Formula, Symmetry, Method, Remark, Result
H4MnO2BrCl, #8, r²SCAN, not the ground state, mean distance from Cl to its 2 nearest neighbours 2.308 Å; mean distance from Br to its 2 nearest neighbours 2.295 Å
HfTiN2BrCl, Pm, PBE+D3(BJ), -, mean distance from Cl to its 2 nearest neighbours 2.537 Å; mean distance from Br to its 2 nearest neighbours 2.658 Å
Cs2PbSnBr3Cl3, Cmmm, GGA-PBEsol, -, mean distance from Cl to its 2 nearest neighbours 2.799 Å
HfZrBr5Cl, #8, rev-vdW-DF2, -, mean distance from Cl to its 2 nearest neighbours 2.543 Å; mean distance from Br to its 2 nearest neighbours 2.684 Å